DFT results

1. monoclinic InGa2PaCl8 (P2/m, monoclinic): hybrid DFT (HSE06) calculated energy band gap of an isolated layer 2.24 eV
2. orthorhombic BaNiCl5 (Immm, orthorhombic): hybrid DFT (HSE06) calculated energy band gap of an isolated layer 1.50 eV
3. orthorhombic MnInSn2Se5 (Cmc2_1, orthorhombic): hybrid DFT (HSE06) calculated energy band gap of an isolated layer 0.26 eV
4. monoclinic NaNpCl6 (C2/m, monoclinic): hybrid DFT (HSE06) calculated energy band gap of an isolated layer 2.59 eV
5. rhombohedral AlSe (R-3m, rhombohedral): hybrid DFT (HSE06) calculated energy band gap of an isolated layer 2.83 eV
6. hexagonal VS2 (P6_3mc, hexagonal): r2SCAN+rVV10 calculated energy band gap of an isolated layer 0.10 eV, calculated single-layer minimum direct E_g (same spin channel) 0.42 eV
7. monoclinic SrOs2O8 (C2/m, monoclinic): hybrid DFT (HSE06) calculated energy band gap of an isolated layer 1.65 eV
8. PdSnS4 (C2/m): r2SCAN+rVV10 calculated energy band gap of an isolated layer 1.01 eV, calculated lowest single-layer direct bandgap 1.33 eV, calculated monolayer band gap with spin-orbit coupling 1.01 eV
9. hexagonal Ta6O13(TeO3)2 (P6_3/m, hexagonal): hybrid DFT (HSE06) calculated energy band gap of an isolated layer 4.66 eV
10. Ge2Te3 (P-31m): r2SCAN+rVV10 calculated energy band gap of an isolated layer 0.00 eV
11. trigonal TiP2O6F2 (P-3m1, trigonal): hybrid DFT (HSE06) calculated energy band gap of an isolated layer 4.11 eV
12. monoclinic C9H4MnN2O4 (P2_1/c, monoclinic): hybrid DFT (HSE06) calculated energy band gap of an isolated layer 3.87 eV